First-principles data

Rb$_2$Ag$_3$CrO$_4$ in Ibam by r2SCAN => largest spin moment on one atom 1.850 μB
In2AlP2Sb in P-3m1 by PBEsol => formation energy -0.10 eV per atom